Calculated properties

WSeTe, 2D sheet, biaxially strained in plane by +2% by rev-vdW-DF2 (remark: doubtful) → harmonic average of the effective mass of holes over crystal directions 3.225 m_0
MgSrO4 (I422) by PBEsol+D3 → harmonic average of the effective mass of holes over crystal directions 1.380 m_0
tungsten ditelluride, 2D sheet by GGA-PBEsol → harmonic average of the effective mass of holes over crystal directions 0.419 m_0, in-plane ⟨Y2D⟩ 96.82 N/m
Ba2ZrPbO6 (P4/mmm), +2.4% (001) biaxial strain by rSCAN → harmonic average of the effective mass of holes over crystal directions 1.540 m_0
InGa3Se3S (P3m1), +0.5% [0001] uniaxial strain by DFT-LDA → harmonic average of the effective mass of holes over crystal directions 0.220 m_0, elastic strain energy 0.015 meV atom⁻¹, uniaxial stress (tension positive) 0.171 GPa
magnesium metagermanate (R32), +0.8% (11-20) biaxial strain by GGA-PBE (remark: doubtful) → harmonic average of the effective mass of holes over crystal directions 2.450 m_0
Mo4S3Se2Te3 (Pm), +3% biaxial strain in the (001) plane, other dimensions held by PBE+D3(BJ) → harmonic average of the effective mass of holes over crystal directions 0.990 m_0, elastic strain energy 21.57 meV atom⁻¹, average in-plane stress (tensile positive) 5.532 GPa
ordered WSe1.75Te0.25 (Cm), -2.4% (100) biaxial strain by DFT-LDA → harmonic average of the effective mass of holes over crystal directions 0.584 m_0
BePbF4 (Pnma), at p = 0.5 GPa by rev-vdW-DF2 (remark: doubtful) → harmonic average of the effective mass of holes over crystal directions 2.795 m_0
BaPbOS (R3m) by GGA-PBE (remark: doubtful) → harmonic average of the effective mass of holes over crystal directions 0.924 m_0
Ga3Al2P2As3 (Imm2) by GGA-PBE → harmonic average of the effective mass of holes over crystal directions 0.203 m_0
Ga2Al2SiO8 (Cm), +1.5% (001) biaxial strain by r²SCAN → harmonic average of the effective mass of holes over crystal directions 3.535 m_0, elastic strain energy 5.195 meV atom⁻¹, average in-plane stress (tensile positive) 5.763 GPa